Computed values

Task: estimate the PBEsol result for trigonal TiMo$_{3}$Al$_{2}$C$_{2}$ (titanium molybdenum aluminum carbide) (space group P3m1).
Answer: mean atomic volume 13.1 Å³/atom

Q: What does PET-OMAD-S (machine-learned potential) give for trigonal Cu$_{2}$GaScO$_{4}$ (copper gallium scandium oxide) (space group P$\bar{3}$m1) (strained +1.8% in shear between [11$\bar{2}$0] and [0001])?
A: The energy relative to the unstrained structure is 0.224 meV atom⁻¹ and the stress in shear is 0.311 GPa.